At the r2SCAN meta-GGA level, tetragonal CoPd3Ni4 [P4/mmm, #123] shows a volume of 12 Å³ per atom.
At the AM05 level, MgCd3Hg2Se6 [P3m1] shows a formation energy of -0.6 eV per atom.
According to PBE0, rhombohedral In2Ga3P4Sb [R3m, #160] (under biaxial strain of +1.6% in the (0001) plane, other dimensions fixed) has a calculated smallest direct gap of 0.915 eV, an energy relative to the unstrained cell of 6.481 meV/atom and a mean in-plane stress, positive in tension of 2.615 GPa.
At the r2SCAN meta-GGA level, ZnCN2 [R-3m] (remark: doubtful: two programs disagree under PBEsol) shows a mean lattice thermal conductivity at 300 K of 4.860 W/(m K), a lattice thermal conductivity across the c axis at 300 K of 3.986 W/(m K), a lattice thermal conductivity along the c axis at 300 K of 6.609 W/(m K) and a mean lattice thermal conductivity at 300 K with a single isotope of each element of 4.893 W/(m K).